First-principles data

rev-vdW-DF2 gives the elementary step MoOCl4* → MoOCl3* + Cl* on Si-terminated MoSi2(112) (tetragonal phase) at an initial Cl* coverage of 6.5 nm⁻² (slab area 1.24 × 10⁻¹⁴ cm² per cell) (remark: this method missed its lab check on clean surfaces' barriers; the saddle has no imaginary mode on a rigid slab; the surface itself rearranges; the layer rearranges into a higher form than its reference, and a lower one may exist; may include a further rebuilding of the surface; it binds differently on the clean surface) a coverage-induced shift of the transition-state energy from its clean-surface value, both relative to the gas phase of 2.24 eV.
r²SCAN molecular dynamics gives one impact of a neutral 50 eV Ar atom on fluorinated monoclinic HfO2(-111) at a coverage of 18.3 F nm⁻² (incident along the normal, aimed at a point 0.1 Å from the middle of the widest gap between the top atoms, on a line that passes 1.73 Å from F 1.0 Å above the top and 1.85 Å from F 0.3 Å above the top, slab at 0 K, depths below the host's highest atom, negative above it) (remark: the total energy wasn't well conserved; one trajectory, not a mean) a ΔPE at 530.7 fs of 10.69 eV.
HSE06-D3(BJ)//r²SCAN+rVV10 with a CCSD(T) cluster correction gives the etch step (*O)SiF3 + FNO(g) → *ONO + SiF4(g) (FNO breaking the last Si-O back bond; once the site has reacted with 2 HF) on a-SiO2 with 4.1 F atoms/nm² (at the silicon atom originally bound to fluorine at 1.56, 1.57 and 1.57 Å and to oxygen at 1.60 Å, with the 1.60 Å bond being cleaved, 1.45 nm² slab model) (remark: not checked against measurements; a better way to the gas may need less; one patch of a glass that a learned potential made; one site of one small amorphous model; the surface is metastable, as it has a lower form) an energy required to desorb the volatile reaction product of 0.16 eV.
r2SCAN gives an O atom (bonded to 1 In and 3 Zn; to 1 In and 2 Zn without the defect; 3.43 Å from the defect) at an O vacancy holding one H (charge -1; as H on metal; the missing O was bonded to 1 In and 3 Zn; nearest metals Zn at 1.9 Å, Zn at 2.0 Å, Zn at 2.1 Å, In at 2.2 Å and Zn at 3.1 Å) in amorphous In-Zn oxide (In:Zn = 1:3) (remark: such values missed their lab check; a learned potential made the glass; it may ionize in a larger cell; metals trap two of the electrons, and in HSE06 such forms are almost never as stable as charge +1) a C_Q(¹⁷O) of 2.55 MHz and an EFG asymmetry parameter η of 0.81.
HSE06 + one-dimensional multiphonon theory gives Se on C's site in C (space group Fd-3m) (net spin 1 μB at charge -1 and 0 μB at charge -2, in a metastable form at charge -1) (remark: such values missed their lab check badly, and real capture can be far faster) a direct multiphonon electron capture cross-section at 300 K, charge state -1 of 9.5e-19 cm², a direct multiphonon electron capture cross-section at 150 K, charge state -1 of 3e-20 cm², a direct multiphonon electron capture cross-section at 450 K, charge state -1 of 5.2e-18 cm², a Cn (300 K, direct multiphonon capture, defect charge q = -1 before capture) of 1.6e-11 cm³/s and an activation energy of the electron capture cross-section near 300 K, charge state -1 of 0.12 eV.
harmonic transition-state theory on RPBE//rev-vdW-DF2 predicts that the reaction Ir(EtCp)(chd)* + H* → Ir(chd)* + EtCpH* on Ir(211) precovered with 5.5 H per nm² (1.82 nm² cell, EtCpH: 1-ethylcyclopentadiene, chd: 1,3-cyclohexadiene) (remark: an adsorbate's ring lies on the surface, and has nearly left its metal; may be too fast, as any rise to the separated fragments isn't counted) has a log10 of the forward rate constant in site⁻¹ s⁻¹ at 200 °C and unit coverages of 3.0, a log10 of the forward rate constant in site⁻¹ s⁻¹ at 300 °C and unit coverages of 5.0 and a log10 of the forward rate constant in site⁻¹ s⁻¹ at 400 °C and unit coverages of 6.4.
PW6B95-D3(BJ)//ωB97X-D3(BJ) predicts that the gas-phase ligand exchange Ti(CH3)2Cp2 + AlCl3 → Ti(CH3)2CpCl + AlCpCl2 (remark: not checked against measurements; a lower saddle may exist) has an enthalpy change at 298 K from the separated reactants to the singlet activated complex of step 2 of 2 of 13.4 kJ mol⁻¹.
RPBE//rev-vdW-DF2 predicts that the reaction Al(CH3CH(CH2)CH3)(iPr-amd)* → Al(iPr-amd)* + CH3CH(CH2)CH3* on Al/Cu-terminated θ-CuAl2(101) (iPr-amd: N,N'-diisopropylacetamidinate) (remark: this method puts whole depositions too far uphill) has a reaction energy relative to isolated adsorbed species, without coadsorbate interactions of -0.31 eV.